Computed values

GGA-PBEsol gives LaBiAl2O6 [P4/nbm] a hole effective mass (harmonic mean over directions) of 1.017 m_0.
HSE06@PBE predicts that As2Se3 [C2/m] (-2% isotropic strain within the (100) plane) has a calculated VBM–CBM gap of 0.74 eV. Measurements on unstrained As2Se3 (amorphous) find an optical gap of 1.76 eV (298 K, Tauc gap).
GGA-PBEsol gives intermetallic FeRu [Pm-3m] (-1% isotropic strain within the (001) plane) an atomic volume of 12.5 Å^3/atom.
GGA-PBE gives FeCoB (iron cobalt boride) [Cm] an atomic volume of 8.9 Å^3/atom.
GGA-PBEsol predicts that HfSiSe [P4/nmm] (+2% (001) biaxial strain, out-of-plane dimension fixed) (remark: doubtful) has an elastic strain energy of 12.05 meV atom⁻¹.
GW (G0W0@LDA) predicts that K2PtC2 (potassium platinum carbide) [P-3m1] has a calculated VBM–CBM gap of 1.71 eV.
SevenNet-0 (machine-learned potential) predicts that ilmenite-type LiTaO3 [R-3] has a formation enthalpy of -2.71 eV/atom. In the lab, LiTaO3 (hexagonal, R3c) shows a formation enthalpy of -1419.2 kJ/mol, or -2.9418 eV/atom (298 K).
PET-MAD-S 1.6+D3(BJ) (machine-learned potential) gives GeSSe [P3m1] a Voigt–Reuss–Hill shear modulus of 19.75 GPa, a VRH Young's modulus of 50.86 GPa, a single-crystal elastic constant C11 of 128.6 GPa, a single-crystal elastic constant C12 of 56.28 GPa, a single-crystal elastic constant C13 of 12.01 GPa and a single-crystal elastic constant C33 of 34.49 GPa.